F–Si(100)(2×1) with one Si–F bond per dimer atom, F atom (bonded to Si of the surface; one of 3 alike) of reacted NF3 (split into N (on Si) and 3 × F (on Si)), surface coverage 0.85 nm⁻² by r2SCAN+rVV10 (remark: other products may be lower) -> r(F_ads–Si_surf) 1.56 Å, z coordinate relative to the highest non-hydrogen atom of the slab without adsorbate 0.8 Å